{"compound": "gaseous Al(CH3CH(CH2)CH3)2(Me-amd)", "system": "10 Pa in 100 Pa of N2, Me-amd: N,N'-dimethylacetamidinate", "method": "unimolecular rate theory on r²SCAN-D4//PBE0-D3(BJ)", "remark": "the same calculation in ωB97M-V missed its lab check on main-group rates; faster routes may be missing", "log10 of the total one-step unimolecular decomposition rate in s⁻¹ (400 °C)": -1.4}